ordered Mo₀.₂₅W₀.₇₅Te₂ (space group Imm2), -1% (010) biaxial strain by PBE0 -> calculated smallest direct gap 2.077 eV
ordered Ga₀.₃₇₅Al₀.₆₂₅As (space group Cm) by HSE06@PBE -> calculated smallest direct gap 1.801 eV